Computed values

At the DFT (LDA) level, HfTi3N2 [Amm2] shows a density of states within about 0.2 eV of the Fermi energy of 0.491 states/eV per atom.